DFT results

formula & functional & remark & refractive index at 633 nm \\
\hline
In2O3–SnO2–Ga2O3–SiO2 glass (33.1 mol% In2O3, 40.6 mol% SnO2, 17.3 mol% Ga2O3, 9 mol% SiO2) & r2SCAN with HSE06's shift & a learned potential made the glass & 2.015 \\
Al2O3-La2O3 glass (molar ratio 74:26) & r2SCAN with HSE06's shift & a learned potential made the glass & 1.793 \\
In2O3-ZnO-GeO2 glass (molar ratio 62.6:21.1:16.3) & r2SCAN with HSE06's shift & a learned potential made the glass & 2.109 \\
amorphous N55Si45 at 2.775 g/cm³ & r2SCAN with HSE06's shift & a learned potential made the glass; this method failed a lab check: refractive index & 2.154 \\
In2O3-Ga2O3-ZnO glass (molar ratio 31:27.8:41.3) & r2SCAN with HSE06's shift & a learned potential made the glass & 2.067 \\
amorphous Zn68Ga23W9 oxide & r2SCAN with HSE06's shift & a learned potential made the glass & 2.002 \\
SnO2–Ga2O3–ZnO glass (76 mol% SnO2, 11.7 mol% Ga2O3, 12.3 mol% ZnO) & r2SCAN with HSE06's shift & a learned potential made the glass & 2.059 \\
SnO2–ZnO–GeO2 glass (67 mol% SnO2, 19 mol% ZnO, 14 mol% GeO2) & r2SCAN with HSE06's shift & a learned potential made the glass & 2.032 \\
amorphous Sn57Zn36Ga7 oxide & r2SCAN with HSE06's shift & a learned potential made the glass & 2.069 \\
amorphous Ga46Sn31In23 oxide & r2SCAN with HSE06's shift & a learned potential made the glass & 2.003 \\
SnO2–In2O3–Al2O3 glass (66.7 mol% SnO2, 24 mol% In2O3, 9.3 mol% Al2O3) & r2SCAN with HSE06's shift & a learned potential made the glass & 2.052 \\
amorphous Sn37Zn34Ga29 oxide & r2SCAN with HSE06's shift & a learned potential made the glass & 2.024 \\
C38H24Si38 glass (density 2.109 g/cm³) & r2SCAN with HSE06's shift & a learned potential made the glass; this method failed a lab check: refractive index & 2.429 \\
C7N36Si57 glass (density 2.691 g/cm³) & r2SCAN with HSE06's shift & a learned potential made the glass; this method failed a lab check: refractive index & 3.056 \\
Ga2O3-doped In2O3 glass (19 mol% Ga2O3) & r2SCAN with HSE06's shift & a learned potential made the glass & 2.111 \\
C39Si61 glass (density 2.637 g/cm³) & r2SCAN with HSE06's shift & a learned potential made the glass; this method failed a lab check: refractive index & 3.307 \\
SiO2–La2O3–B2O3 glass (72.6 mol% SiO2, 23.6 mol% La2O3, 3.8 mol% B2O3) & r2SCAN with HSE06's shift & a learned potential made the glass & 1.730 \\
amorphous In64Hf19Si17 oxide & r2SCAN with HSE06's shift & a learned potential made the glass & 1.983 \\
H42N10Si48 glass (density 2.176 g/cm³) & r2SCAN with HSE06's shift & a learned potential made the glass; this method failed a lab check: refractive index & 2.961 \\
In2O3-ZnO-SnO2 glass (molar ratio 28.2:52.6:19.2) & r2SCAN with HSE06's shift & a learned potential made the glass & 2.119 \\
B41H29N30 glass (density 2.492 g/cm³) & r2SCAN with HSE06's shift & a learned potential made the glass; this method failed a lab check: refractive index & 2.331 \\
amorphous Sn40Ga38In22 oxide & r2SCAN with HSE06's shift & a learned potential made the glass & 2.025 \\
ZnO-SnO2 glass (molar ratio 51:49) & r2SCAN with HSE06's shift & a learned potential made the glass & 2.059 \\
In2O3–ZnO–GeO2–SiO2 glass (33.3 mol% In2O3, 26.7 mol% ZnO, 20 mol% GeO2, 20 mol% SiO2) & r2SCAN with HSE06's shift & a learned potential made the glass & 1.937 \\